HSE06 hybrid DFT run on theta-Al2O3, magnesium–vacancy defect pair (Mg_{Al}–V_{O}) finished: pairing energy for Fermi energy at the valence band edge (isolated defects minus complex) = 0.56 eV, pairing energy for Fermi energy at mid-gap (isolated defects minus complex) = 1.30 eV, pairing energy for Fermi energy at the conduction band edge (isolated defects minus complex) = 0.33 eV, pairing energy for neutral defects (isolated defects minus complex) = 3.35 eV
r2SCAN+rVV10 with HSE06 band edges run on Sb2S3 (C2/m), substitutional tellurium on the antimony site, Wyckoff position 4i (0.01, 0, 0.29), at the chemical potential limit that most favours the defect finished: formation energy (charge +1, Fermi level at VBM) = -0.14 eV, formation energy (charge -1, Fermi level at VBM) = 1.86 eV, formation energy (charge -2, Fermi level at VBM) = 3.23 eV, formation energy (charge -3, Fermi level at VBM) = 4.35 eV